Compound; Space group; Case; Theory; Ionization potential (IP) [eV]
As3Ga5P2(11-20) surface; R3m; film thickness 8.0 Å; DFT-PBE; 5.1